crystal & symmetry & method & enthalpy of formation [eV atom⁻¹] \\
\hline
cubic Au5 Sr1 & No. 216 & HSE06 & -0.41 \\